DFT results

C2 Fe1 Ta4 [No. 63] was studied in r2SCAN, where its plasma frequency ω$_{p}$ equals 3.14 eV, its RMS Fermi velocity equals 3.46 ×10⁵ m/s, its ρ·λ equals 19.3 ×10⁻¹⁶ Ω m², its ω$_{p}$,min equals 2.62 eV, its largest intraband plasma frequency equals 3.66 eV and its ρ$_{0λ}$ along the best axis equals 15.0 ×10⁻¹⁶ Ω m².
Fe1 Nb1 [No. 221] was studied in r2SCAN, where its plasma frequency ω$_{p}$ equals 5.85 eV, its RMS Fermi velocity equals 4.90 ×10⁵ m/s, its ρ·λ equals 7.55 ×10⁻¹⁶ Ω m² and its degree of spin polarization of the current equals 46 %.
Within r2SCAN, As1 V1 [No. 187] is found to have a plasma frequency ω$_{p}$ of 1.92 eV, an RMS Fermi velocity of 2.65 ×10⁵ m/s, a ρ·λ of 39.6 ×10⁻¹⁶ Ω m², an ω$_{p}$,min of 1.63 eV, a largest intraband plasma frequency of 2.40 eV and a ρ$_{0λ}$ along the best axis of 29.1 ×10⁻¹⁶ Ω m².
LiBaPu2N4 [Cmcm] was studied in r2SCAN, where its plasma frequency ω$_{p}$ equals 0.71 eV, its RMS Fermi velocity equals 1.41 ×10⁵ m/s, its ρ·λ equals 151 ×10⁻¹⁶ Ω m², its ω$_{p}$,min equals 0.66 eV, its largest intraband plasma frequency equals 0.74 eV and its ρ$_{0λ}$ along the best axis equals 130 ×10⁻¹⁶ Ω m².
Ce2 Pb1 Pt2 [No. 127] was studied in r2SCAN, where its plasma frequency ω$_{p}$ equals 2.70 eV, its RMS Fermi velocity equals 2.85 ×10⁵ m/s, its ρ·λ equals 21.9 ×10⁻¹⁶ Ω m², its ω$_{p}$,min equals 2.56 eV, its largest intraband plasma frequency equals 2.94 eV and its ρ$_{0λ}$ along the best axis equals 18.5 ×10⁻¹⁶ Ω m².
Within r2SCAN, Ga1 Rh1 Sc2 [No. 123] is found to have a plasma frequency ω$_{p}$ of 5.00 eV, an RMS Fermi velocity of 5.84 ×10⁵ m/s, a ρ·λ of 11.7 ×10⁻¹⁶ Ω m², an ω$_{p}$,min of 4.99 eV, a largest intraband plasma frequency of 5.00 eV and a ρ$_{0λ}$ along the best axis of 11.6 ×10⁻¹⁶ Ω m².
Ga6 Y1 [No. 125] was studied in r2SCAN, where its plasma frequency ω$_{p}$ equals 4.68 eV, its RMS Fermi velocity equals 10.9 ×10⁵ m/s, its ρ·λ equals 26.3 ×10⁻¹⁶ Ω m², its ω$_{p}$,min equals 2.93 eV, its largest intraband plasma frequency equals 5.34 eV and its ρ$_{0λ}$ along the best axis equals 21.0 ×10⁻¹⁶ Ω m².
Within r2SCAN, Sc3Rh4Sb [R-3m] is found to have a plasma frequency ω$_{p}$ of 3.01 eV, an RMS Fermi velocity of 2.96 ×10⁵ m/s, a ρ·λ of 19.0 ×10⁻¹⁶ Ω m², an ω$_{p}$,min of 2.98 eV, a largest intraband plasma frequency of 3.07 eV and a ρ$_{0λ}$ along the best axis of 17.1 ×10⁻¹⁶ Ω m².
Within r2SCAN, SrIr3Si2 [Imma] is found to have a plasma frequency ω$_{p}$ of 4.31 eV, an RMS Fermi velocity of 6.44 ×10⁵ m/s, a ρ·λ of 18.7 ×10⁻¹⁶ Ω m², an ω$_{p}$,min of 2.36 eV, a largest intraband plasma frequency of 6.60 eV and a ρ$_{0λ}$ along the best axis of 8.80 ×10⁻¹⁶ Ω m².
Within r2SCAN, Au4 Y2 Zn3 [No. 64] is found to have a plasma frequency ω$_{p}$ of 3.53 eV, an RMS Fermi velocity of 4.41 ×10⁵ m/s, a ρ·λ of 18.9 ×10⁻¹⁶ Ω m², an ω$_{p}$,min of 3.26 eV, a largest intraband plasma frequency of 3.96 eV and a ρ$_{0λ}$ along the best axis of 16.0 ×10⁻¹⁶ Ω m².
Within r2SCAN, Au5 Ga1 Zn6 [No. 65] is found to have a plasma frequency ω$_{p}$ of 7.46 eV, an RMS Fermi velocity of 12.2 ×10⁵ m/s, a ρ·λ of 11.2 ×10⁻¹⁶ Ω m², an ω$_{p}$,min of 7.11 eV, a largest intraband plasma frequency of 7.70 eV and a ρ$_{0λ}$ along the best axis of 10.5 ×10⁻¹⁶ Ω m².
V2CrSi [Ama2] was studied in r2SCAN, where its plasma frequency ω$_{p}$ equals 1.97 eV, its RMS Fermi velocity equals 2.11 ×10⁵ m/s, its ρ·λ equals 28.2 ×10⁻¹⁶ Ω m², its ω$_{p}$,min equals 1.92 eV, its largest intraband plasma frequency equals 2.03 eV and its ρ$_{0λ}$ along the best axis equals 26.5 ×10⁻¹⁶ Ω m².
Ir3 Sc1 [No. 139] was studied in r2SCAN, where its plasma frequency ω$_{p}$ equals 4.65 eV, its RMS Fermi velocity equals 4.40 ×10⁵ m/s, its ρ·λ equals 11.1 ×10⁻¹⁶ Ω m², its ω$_{p}$,min equals 3.09 eV, its largest intraband plasma frequency equals 5.26 eV and its ρ$_{0λ}$ along the best axis equals 8.70 ×10⁻¹⁶ Ω m².
Bi1 La3 Rh8 [No. 160] was studied in r2SCAN, where its plasma frequency ω$_{p}$ equals 2.89 eV, its RMS Fermi velocity equals 3.36 ×10⁵ m/s, its ρ·λ equals 20.5 ×10⁻¹⁶ Ω m², its ω$_{p}$,min equals 2.73 eV, its largest intraband plasma frequency equals 2.97 eV and its ρ$_{0λ}$ along the best axis equals 19.5 ×10⁻¹⁶ Ω m².
Within r2SCAN, BaMgGe2 [Pnma] is found to have a plasma frequency ω$_{p}$ of 1.94 eV, an RMS Fermi velocity of 4.84 ×10⁵ m/s, a ρ·λ of 69.1 ×10⁻¹⁶ Ω m², an ω$_{p}$,min of 1.36 eV, a largest intraband plasma frequency of 2.72 eV and a ρ$_{0λ}$ along the best axis of 39.5 ×10⁻¹⁶ Ω m².
Sc8 Se1 [No. 189] was studied in r2SCAN, where its plasma frequency ω$_{p}$ equals 2.40 eV, its RMS Fermi velocity equals 2.17 ×10⁵ m/s, its ρ·λ equals 19.8 ×10⁻¹⁶ Ω m², its ω$_{p}$,min equals 1.49 eV, its largest intraband plasma frequency equals 3.59 eV and its ρ$_{0λ}$ along the best axis equals 9.63 ×10⁻¹⁶ Ω m².
Within r2SCAN, Mn3 Ti1 V2 [No. 123] is found to have a plasma frequency ω$_{p}$ of 4.10 eV, an RMS Fermi velocity of 4.06 ×10⁵ m/s, a ρ·λ of 12.9 ×10⁻¹⁶ Ω m², an ω$_{p}$,min of 3.88 eV, a largest intraband plasma frequency of 4.21 eV and a ρ$_{0λ}$ along the best axis of 12.0 ×10⁻¹⁶ Ω m².
Ag7 Al3 Sr2 [No. 10] was studied in r2SCAN, where its plasma frequency ω$_{p}$ equals 5.42 eV, its RMS Fermi velocity equals 7.53 ×10⁵ m/s, its ρ·λ equals 13.7 ×10⁻¹⁶ Ω m², its ω$_{p}$,min equals 4.29 eV, its largest intraband plasma frequency equals 6.09 eV and its ρ$_{0λ}$ along the best axis equals 11.5 ×10⁻¹⁶ Ω m².
Within r2SCAN, C1 Sb1 Sc1 Y2 [No. 123] is found to have a plasma frequency ω$_{p}$ of 4.21 eV, an RMS Fermi velocity of 4.73 ×10⁵ m/s, a ρ·λ of 13.7 ×10⁻¹⁶ Ω m², an ω$_{p}$,min of 4.21 eV, a largest intraband plasma frequency of 4.22 eV and a ρ$_{0λ}$ along the best axis of 13.5 ×10⁻¹⁶ Ω m².
Within r2SCAN, La7 Pt4 Ru1 [No. 8] is found to have a plasma frequency ω$_{p}$ of 2.35 eV, an RMS Fermi velocity of 2.95 ×10⁵ m/s, a ρ·λ of 28.0 ×10⁻¹⁶ Ω m², an ω$_{p}$,min of 2.16 eV, a largest intraband plasma frequency of 2.61 eV and a ρ$_{0λ}$ along the best axis of 23.2 ×10⁻¹⁶ Ω m².
Co1 Dy1 Ge1 [No. 62] was studied in r2SCAN, where its plasma frequency ω$_{p}$ equals 1.63 eV, its RMS Fermi velocity equals 2.04 ×10⁵ m/s, its ρ·λ equals 41.8 ×10⁻¹⁶ Ω m², its ω$_{p}$,min equals 1.36 eV, its largest intraband plasma frequency equals 1.96 eV and its ρ$_{0λ}$ along the best axis equals 33.9 ×10⁻¹⁶ Ω m².
Ga4 Y1 Zr1 [No. 71] was studied in r2SCAN, where its plasma frequency ω$_{p}$ equals 3.81 eV, its RMS Fermi velocity equals 5.90 ×10⁵ m/s, its ρ·λ equals 21.2 ×10⁻¹⁶ Ω m², its ω$_{p}$,min equals 3.51 eV, its largest intraband plasma frequency equals 4.20 eV and its ρ$_{0λ}$ along the best axis equals 19.8 ×10⁻¹⁶ Ω m².
Within r2SCAN, Ba5 Ga2 Sn1 [No. 140] is found to have a plasma frequency ω$_{p}$ of 1.68 eV, an RMS Fermi velocity of 3.00 ×10⁵ m/s, a ρ·λ of 57.2 ×10⁻¹⁶ Ω m², an ω$_{p}$,min of 0.94 eV, a largest intraband plasma frequency of 1.94 eV and a ρ$_{0λ}$ along the best axis of 42.8 ×10⁻¹⁶ Ω m².
Within r2SCAN, CuIn2 [Fddd] is found to have a plasma frequency ω$_{p}$ of 7.11 eV, an RMS Fermi velocity of 11.1 ×10⁵ m/s, a ρ·λ of 11.5 ×10⁻¹⁶ Ω m², an ω$_{p}$,min of 6.66 eV, a largest intraband plasma frequency of 7.55 eV and a ρ$_{0λ}$ along the best axis of 10.5 ×10⁻¹⁶ Ω m².
V4GaC2Sb [P-6m2] was studied in r2SCAN, where its plasma frequency ω$_{p}$ equals 3.67 eV, its RMS Fermi velocity equals 3.53 ×10⁵ m/s, its ρ·λ equals 13.8 ×10⁻¹⁶ Ω m², its ω$_{p}$,min equals 2.24 eV, its largest intraband plasma frequency equals 4.20 eV and its ρ$_{0λ}$ along the best axis equals 10.5 ×10⁻¹⁶ Ω m².
La1 Ni2 Si1 [No. 194] was studied in r2SCAN, where its plasma frequency ω$_{p}$ equals 4.52 eV, its RMS Fermi velocity equals 4.88 ×10⁵ m/s, its ρ·λ equals 12.8 ×10⁻¹⁶ Ω m², its ω$_{p}$,min equals 2.66 eV, its largest intraband plasma frequency equals 5.21 eV and its ρ$_{0λ}$ along the best axis equals 9.69 ×10⁻¹⁶ Ω m².
Within r2SCAN+rVV10, Bi8 Pt3 Sr4 [No. 115] is found to have a plasma frequency ω$_{p}$ of 4.78 eV, an RMS Fermi velocity of 6.98 ×10⁵ m/s, a ρ·λ of 17.4 ×10⁻¹⁶ Ω m², an ω$_{p}$,min of 1.23 eV, a largest intraband plasma frequency of 5.79 eV and a ρ$_{0λ}$ along the best axis of 12.1 ×10⁻¹⁶ Ω m².
Within r2SCAN, Ag2 Au9 Ga1 [No. 123] is found to have a plasma frequency ω$_{p}$ of 7.02 eV, an RMS Fermi velocity of 10.5 ×10⁵ m/s, a ρ·λ of 10.8 ×10⁻¹⁶ Ω m², an ω$_{p}$,min of 6.90 eV, a largest intraband plasma frequency of 7.08 eV and a ρ$_{0λ}$ along the best axis of 10.5 ×10⁻¹⁶ Ω m².
NaYbP2S6 [P-1] was studied in r2SCAN+rVV10, where its plasma frequency ω$_{p}$ equals 0.84 eV, its RMS Fermi velocity equals 0.95 ×10⁵ m/s, its ρ·λ equals 150 ×10⁻¹⁶ Ω m², its ω$_{p}$,min equals 0.09 eV, its largest intraband plasma frequency equals 1.45 eV and its ρ$_{0λ}$ along the best axis equals 56.0 ×10⁻¹⁶ Ω m².
Within r2SCAN, Ag2 Sr1 Zn10 [No. 69] is found to have a plasma frequency ω$_{p}$ of 5.97 eV, an RMS Fermi velocity of 7.80 ×10⁵ m/s, a ρ·λ of 11.8 ×10⁻¹⁶ Ω m², an ω$_{p}$,min of 5.19 eV, a largest intraband plasma frequency of 6.92 eV and a ρ$_{0λ}$ along the best axis of 9.64 ×10⁻¹⁶ Ω m².
Within r2SCAN, Mn1 Ti1 V1 W1 [No. 216] is found to have a plasma frequency ω$_{p}$ of 4.88 eV, an RMS Fermi velocity of 4.42 ×10⁵ m/s, a ρ·λ of 9.47 ×10⁻¹⁶ Ω m² and a degree of spin polarization of the current of -61 %.
Within r2SCAN, Eu2 Li1 O4 Sm1 [No. 62] is found to have a plasma frequency ω$_{p}$ of 0.55 eV, an RMS Fermi velocity of 1.13 ×10⁵ m/s, a ρ·λ of 282 ×10⁻¹⁶ Ω m², an ω$_{p}$,min of 0.39 eV, a largest intraband plasma frequency of 0.71 eV and a ρ$_{0λ}$ along the best axis of 151 ×10⁻¹⁶ Ω m².